SnGe₃Se₃Te (space group Pm), -2.4% biaxial strain in the (001) plane / r2SCAN+rVV10 / first-shell Ge bond distance (max.): 2.762 Å / out-of-plane strain normal to (001): 1.151 %
SnGe₃Si₆ (space group Imm2), +3% biaxial strain in the (100) plane / DFT-r2SCAN / first-shell Ge bond distance (max.): 2.634 Å / out-of-plane strain normal to (100): -1.145 %
CaGe (space group Cmcm) / DFT-r2SCAN / first-shell Ge bond distance (max.): 2.585 Å
Pd3Cu2Ge (space group Cmmm), -2% uniaxial strain along [010] / DFT-r2SCAN / first-shell Ge bond distance (max.): 2.849 Å / mean transverse strain ε_trans: 0.819 %
SnGe₅ (space group Imm2), +4.5% biaxial strain in the (010) plane / DFT-r2SCAN / first-shell Ge bond distance (max.): 2.689 Å / out-of-plane strain normal to (010): -1.680 %
Sn₂GePb₅ (space group Cmm2), +1% biaxial strain in the (001) plane / DFT-r2SCAN / first-shell Ge bond distance (max.): 2.800 Å / out-of-plane strain normal to (001): -1.224 %
WGe₅C₆ (space group C222), at 12 GPa / DFT-r2SCAN / first-shell Ge bond distance (max.): 1.969 Å / ΔV/V: -5.659 %
Si₂SnGe (space group Cc), -1% uniaxial strain along [001] / DFT-HSE06 / first-shell Ge bond distance (max.): 2.631 Å / mean transverse strain ε_trans: 0.210 %
Ge₂N₂O (space group Imm2), +0.8% biaxial strain in the (001) plane / DFT-r2SCAN / first-shell Ge bond distance (max.): 1.847 Å / out-of-plane strain normal to (001): -0.654 %
K₂GeBr₄ (space group C2/m), -1% biaxial strain in the (001) plane / DFT-r2SCAN / first-shell Ge bond distance (max.): 2.834 Å / out-of-plane strain normal to (001): 0.732 %
Si₄C₃Ge (space group Pmm2), at 3 GPa / DFT-r2SCAN / first-shell Ge bond distance (max.): 2.331 Å / ΔV/V: -1.716 %
Si₄GeSn₃ (space group Pmm2), at 1 GPa / DFT-r2SCAN / first-shell Ge bond distance (max.): 2.593 Å / ΔV/V: -1.429 %